| Formula | Space group | System | Method | Result |
|---|---|---|---|---|
| SrCa$_2$O$_3$ | P-3m1, trigonal | - | r2SCAN | computed least direct gap 4.22 eV |
| BiTaS4 | C2/m | - | r2SCAN+rVV10 | exfoliation energy 17.6 meV/Å²; exfoliation energy 72 meV/atom; exfoliation energy from a better stacking 18.2 meV/Å²; layer work function 5.77 eV; layer thickness between outermost nuclei 2.93 Å |
| NiPdO3 | R-3 | (01-12) surface, ending in 2 O over Ni, from the bulk band edges | r2SCAN+U | electron affinity 4.84 eV |
| Mn$_3$WO$_6$ | R-3, rhombohedral | (01-12) surface, MnO$_2$ termination above Mn, from the bulk band edges | HSE06 | ionization potential 5.33 eV |